DFT results

crystal	symmetry	system	functional	remark	result
LaPtGa	Pnma	r2SCAN structure, axes b < a < c	PBEsol + Boltzmann transport with a constant mean free path	the same calculation in r2SCAN missed its lab check; the mean Hall coefficient's sign depends on the scattering that is assumed	weak-field ordinary Hall coefficient at 295 K with the magnetic field along the a axis -0.501 ×10⁻¹⁰ m³/C; ordinary Hall effect (OHE) coefficient in a weak b-axis magnetic field at 295 K (negative for electrons) -1.36 ×10⁻¹⁰ m³/C; low-field ordinary Hall coefficient RH at 295 K for B ∥ c 0.087 ×10⁻¹⁰ m³/C; ordinary Hall effect (OHE) coefficient averaged over orientations at 295 K (weak field, negative for electrons) -0.592 ×10⁻¹⁰ m³/C
ε1-tricopper germanide	Pmmn, #59	after r2SCAN structural relaxation, unit cell with a < c < b	r²SCAN + Boltzmann transport with a constant mean free path	this method missed its lab check	weak-field ordinary Hall coefficient at 295 K with the magnetic field along the a axis 1.92 ×10⁻¹⁰ m³/C; ordinary Hall effect (OHE) coefficient in a weak b-axis magnetic field at 295 K (negative for electrons) 0.796 ×10⁻¹⁰ m³/C; low-field ordinary Hall coefficient RH at 295 K for B ∥ c 1.27 ×10⁻¹⁰ m³/C; ordinary Hall effect (OHE) coefficient averaged over orientations at 295 K (weak field, negative for electrons) 1.33 ×10⁻¹⁰ m³/C
YZn12	I4/mmm, #139	r2SCAN-relaxed structure	PBEsol + Boltzmann transport with a constant mean free path	the same calculation in r2SCAN missed its lab check; the mean Hall coefficient's sign depends on the scattering that is assumed	weak-field ordinary Hall coefficient at 295 K with the magnetic field along the a axis -0.361 ×10⁻¹⁰ m³/C; low-field ordinary Hall coefficient RH at 295 K for B ∥ c 4.84 ×10⁻¹⁰ m³/C; ordinary Hall effect (OHE) coefficient averaged over orientations at 295 K (weak field, negative for electrons) 1.37 ×10⁻¹⁰ m³/C
L21 ScPt2In	-	r2SCAN-relaxed structure	LAK + Boltzmann transport with a constant relaxation time	the same calculation in r2SCAN missed its lab check on Hall coefficients for a constant mean free path; the lattice has imaginary phonons at 295 K in one or more functionals	initial slope dρ_H/dB of the ordinary Hall resistivity at 295 K (negative if electron-like) 0.322 ×10⁻¹⁰ m³/C
Lu3BC3	Cmcm, #63	r2SCAN-relaxed structure, a < b < c	r²SCAN with spin–orbit coupling + Boltzmann transport with a constant mean free path	the same calculation in r2SCAN missed its lab check	weak-field ordinary Hall coefficient at 295 K with the magnetic field along the a axis -23.1 ×10⁻¹⁰ m³/C; ordinary Hall effect (OHE) coefficient in a weak b-axis magnetic field at 295 K (negative for electrons) -19.7 ×10⁻¹⁰ m³/C; low-field ordinary Hall coefficient RH at 295 K for B ∥ c 29.9 ×10⁻¹⁰ m³/C; ordinary Hall effect (OHE) coefficient averaged over orientations at 295 K (weak field, negative for electrons) -4.30 ×10⁻¹⁰ m³/C
La3Pt2	R-3, #148	r2SCAN-relaxed structure	PBEsol + Boltzmann transport with a constant relaxation time	the same calculation in r2SCAN missed its lab check on Hall coefficients for a constant mean free path; the mean Hall coefficient's sign depends on the scattering that is assumed	weak-field ordinary Hall coefficient at 295 K with the magnetic field along the a axis -1.16 ×10⁻¹⁰ m³/C; low-field ordinary Hall coefficient RH at 295 K for B ∥ c 6.20 ×10⁻¹⁰ m³/C; ordinary Hall effect (OHE) coefficient averaged over orientations at 295 K (weak field, negative for electrons) 1.30 ×10⁻¹⁰ m³/C
PdAsSe	P213, #198	r2SCAN-relaxed structure	LAK + Boltzmann transport with a constant relaxation time	the same calculation in r2SCAN missed its lab check on Hall coefficients for a constant mean free path; the mean Hall coefficient's sign depends on the scattering that is assumed	initial slope dρ_H/dB of the ordinary Hall resistivity at 295 K (negative if electron-like) -3.77 ×10⁻¹⁰ m³/C
LaZn2Al2	I4/mmm, #139	r2SCAN-relaxed structure	PBEsol + Boltzmann transport with a constant relaxation time	the same calculation in r2SCAN missed its lab check on Hall coefficients for a constant mean free path; a component's sign depends on the scattering that is assumed	weak-field ordinary Hall coefficient at 295 K with the magnetic field along the a axis 4.58 ×10⁻¹⁰ m³/C; low-field ordinary Hall coefficient RH at 295 K for B ∥ c -0.231 ×10⁻¹⁰ m³/C; ordinary Hall effect (OHE) coefficient averaged over orientations at 295 K (weak field, negative for electrons) 2.98 ×10⁻¹⁰ m³/C